First-principles data

Ag4ZnPd3O8 (C2/m) by r²SCAN → stiffness coefficient c46 0.4 GPa
Sr2Pt3Si5 (Ibam) by r²SCAN → stiffness coefficient c55 37.5 GPa
WMo3Te2Se2S4 (P3m1) by r²SCAN+rVV10 → stiffness coefficient c12 64.0 GPa, stiffness coefficient c14 0.0 GPa
Ti2FeCo3 (R-3m) by r²SCAN → stiffness coefficient c14 34.5 GPa
Ba2CaAu3Sn4 (P-4m2) by r²SCAN → stiffness coefficient c44 19.5 GPa
La4C2F5 (Immm) by r²SCAN → stiffness coefficient c11 102 GPa
double perovskite Sr2MnReO6 by r²SCAN+U → stiffness coefficient c25 3.1 GPa, stiffness coefficient c35 2.4 GPa
LaY4Ag (P4/mmm) by r²SCAN → stiffness coefficient c66 23.6 GPa
RhBi3Te (P21/m) by r²SCAN+rVV10 → stiffness coefficient c25 1.1 GPa
Ba2Ag4Sn3Sb (P-4m2) by r²SCAN → stiffness coefficient c44 15.2 GPa
Ba4RhAg2 (C2/m) by r²SCAN → stiffness coefficient c15 -1.1 GPa, stiffness coefficient c25 0.1 GPa, stiffness coefficient c35 -1.7 GPa
Mo4Ru (C2/m) by r²SCAN → stiffness coefficient c46 12.9 GPa
AuSb2S2 (P21/m) by r²SCAN+rVV10 → stiffness coefficient c22 75.1 GPa
Ag6AuF12 (P-1) by r²SCAN → stiffness coefficient c36 0.7 GPa
Ba2Au3Sn4Bi (P-4m2) by r²SCAN → stiffness coefficient c44 11.2 GPa
Ti4FeRh (P4/mmm) by r²SCAN → stiffness coefficient c12 56.9 GPa
Mo2MnB2 (Immm) by r²SCAN → stiffness coefficient c44 94.4 GPa
Fe3Co (Cmmm) by r²SCAN → stiffness coefficient c66 90.3 GPa
Mn2ZnC (R-3m) by r²SCAN → stiffness coefficient c12 30.7 GPa
La4AgTe2Se (P2/m) by r²SCAN+rVV10 → stiffness coefficient c35 -1.0 GPa
Mo2NiIr (Pmm2) by r²SCAN → stiffness coefficient c44 139 GPa, stiffness coefficient c55 89.5 GPa, stiffness coefficient c66 131 GPa
Fe2GaAl (P4/mmm) by r²SCAN → stiffness coefficient c11 348 GPa, stiffness coefficient c12 15.7 GPa, stiffness coefficient c13 79.7 GPa, stiffness coefficient c33 237 GPa, stiffness coefficient c44 87.0 GPa, stiffness coefficient c66 34.8 GPa
La6IrSe5 (C2/m) by r²SCAN+rVV10 → stiffness coefficient c46 10.9 GPa
YFe2GeP (I4mm) by r²SCAN → stiffness coefficient c44 55.0 GPa
Hf4VN4 (I4/m) by r²SCAN → stiffness coefficient c16 -4.3 GPa
Fe3(AsO4)2(O2)4 (P-1) by r²SCAN+U → stiffness coefficient c45 7.7 GPa, stiffness coefficient c46 10.4 GPa, stiffness coefficient c56 8.3 GPa
CuTiSn2S5 (Cmc21) by r²SCAN+rVV10 → stiffness coefficient c12 11.4 GPa, stiffness coefficient c22 32.3 GPa
Y5CTe4 (I4) by r²SCAN+rVV10 → stiffness coefficient c33 103 GPa
Ca8Zn2Al (Immm) by r²SCAN → stiffness coefficient c44 9.8 GPa
La2AuZnSi2 (P-6m2) by r²SCAN → stiffness coefficient c11 165 GPa, stiffness coefficient c12 56.4 GPa, stiffness coefficient c13 58.7 GPa, stiffness coefficient c33 111 GPa, stiffness coefficient c44 49.3 GPa
Pd3Pt7 (C2/m) by r²SCAN → stiffness coefficient c25 0.3 GPa, stiffness coefficient c35 -10.6 GPa
Ca2Ni4RhSb3 (P-4m2) by r²SCAN → stiffness coefficient c44 13.9 GPa